Computed values

## SeTeW [P$\bar{3}$m1, #164], 2D sheet, 1-layer-thick film
LDA (VWN) results
calculated energy band gap: 1.4 eV

## beta-Ga$_2$O$_3$(100) slab, 12.1 Å slab
PBE+D4 results
calculated energy band gap: 2.0 eV
experiment: bulk Ga2O3 (β, C2/m): optical gap 4.7 eV (single crystal, (100) face, UV transmission)